Simulation summary

[r2SCAN+SOC] La6GeTe3S2 [C2/m], Se incorporated on the Te sublattice (Se_Te) (site 2 of 2), 1 of 9 replaced (remark: doubtful: it includes the strain energy of another functional's geometry): substitution energy = -0.69 eV
[PET-OMAD-S (machine-learned potential)] Sn5Ge5Si2 [Pm], C incorporated on the Ge sublattice (C_Ge) (next to 2 Ge and 2 Sn), 1 of 10 replaced: substitution energy = 2.85 eV
[GGA-PBEsol] RaI4 [P-1], Te incorporated on the I sublattice (Te_I) (site 2 of 4), 1 of 24 replaced: substitution energy = 1.69 eV
[PET-MAD-S 1.6 (machine-learned potential)] SrZn2Al6 [P4/mmm], La incorporated on the Sr sublattice (La_Sr), 1 of 4 replaced: substitution energy = -0.77 eV
[HSE] Cd5HgSe6 [Cm], I incorporated on the Se sublattice (I_Se) (site 4 of 6), 1 of 18 replaced: substitution energy = 1.09 eV
[GGA-PBEsol] TiSi2 [P3_212], Mn incorporated on the Ti sublattice (Mn_Ti), 1 of 9 replaced: substitution energy = 0.71 eV
[SevenNet-0 (machine-learned potential)] A15 Nb3Ir, Pb incorporated on the Ir sublattice (Pb_Ir), 1 of 8 replaced: substitution energy = 2.43 eV
[DFT-LDA] KGaSb4 [Pnma], Al substituting for Ga, 1 in 8 (remark: doubtful: it includes the strain energy of another functional's geometry): substitution energy = -0.03 eV
[r²SCAN] Sr2Ca6Ir [Fm-3m], Zr substituting for Ca, 1 in 24: substitution energy = 1.11 eV
[WC] Ta2Pt9Al [P4/mmm], Ti substituting for Ta, 1 in 4 (remark: doubtful: it includes the strain energy of another functional's geometry): substitution energy = -1.29 eV
[GGA-PBEsol] Ru4Zn2GaGe [P4/mmm], Al substituting for Ge, 1 in 4: substitution energy = -0.34 eV
[GGA-PBEsol] TaFeAs [Pnma], Sc incorporated on the Ta sublattice (Sc_Ta), 1 of 8 replaced: substitution energy = -1.33 eV
[MS0] Ba2Ti5O9 [P4/mmm], La incorporated on the Ba sublattice (La_Ba), 1 of 4 replaced (remark: doubtful: it includes the strain energy of another functional's geometry): substitution energy = -0.78 eV
[r2SCAN+rVV10] C15 YbAl2, Ni incorporated on the Al sublattice (Ni_Al), 1 of 16 replaced: substitution energy = -0.01 eV
[rev-vdW-DF2] rhombohedral Bi2Te3, I incorporated on the Te sublattice (I_Te) (3-fold site), 1 of 21 replaced (remark: doubtful): substitution energy = -0.26 eV
[r²SCAN] Ca2Ni3P4 [P-4m2], Pt incorporated on the Ni sublattice (Pt_Ni) (site 1 of 3), 1 of 12 replaced: substitution energy = 0.10 eV